Computed values

| Crystal | Case | Theory | Remark | Formation energy at -2% (001) biaxial strain relative to the unstrained crystal, q = 0 [meV] |
|---|---|---|---|---|
| 4H-carborundum | substitutional Be impurity at the Si site neighboring a substitutional Sc impurity at the Si site, in its lowest form at each charge | HSE06 | it may have changed its form; not checked against measurements | 135 |